First-principles data

V4ZnCuC2 in P-6m2
functional: SOGGA11
calculated bandgap energy: 0.00 eV

Pb₃Cd₂SeTe₄ in R-3m, rhombohedral
functional: PBEsol
bulk modulus B: 51 GPa